First-principles data

trigonal BaGeIrO6 (space group P-31c) | r2SCAN meta-GGA | bulk modulus 106 GPa
monoclinic Y3MnO6 (space group P21/c) | r2SCAN+U | density 5.11 g/cm³ | energy above competing phases 90 meV/atom
PmTaBr8 (space group P-1) | r2SCAN meta-GGA | volume 36.3 Å³/atom
cubic Li2CdGe (space group F-43m) | HSEsol | formation energy -0.33 eV/atom